At the DFT-HSE06 level, an N atom (bonded to 3 Si at 1.72 to 1.79 Å; 4.8 Å from the defect's centre; 5.3 Å into the amorphous Si3N4 from the interface at the N face (000-1) of GaN) at an N vacancy (charge +1; 5.1 Å into the amorphous Si3N4 from the interface at the Ga face (0001) of GaN) in a stack of GaN/Si3N4 heterostructure formed on the polar surfaces of GaN (remark: one small model of the interface; includes a wider rearrangement of the stack; atoms move off their sites; a lower structure may be missing) shows a ground-state N partial charge from intrinsic atomic orbitals of -1.12 e.